Calculated properties

Q: What does DD-PBE0 on HSE06 geometries give for a Ga atom occupying a Zr lattice site complexed with a Ge atom occupying a Zr lattice site (Ga_Zr–Ge_Zr) in monoclinic ZrO₂ (charge 0, spin 1/2, about C1 symmetry, nucleus: Zr with 7 O at 2.04 to 2.37 Å, 4.83 Å from the atom with the most spin) (remark: a lower, rearranged state exists; the isotropic part is numerically unsure by about 3 MHz; the isotropic part lacks core polarization)?
A: The ⁹¹Zr Fermi contact term A_iso is -1.22 MHz.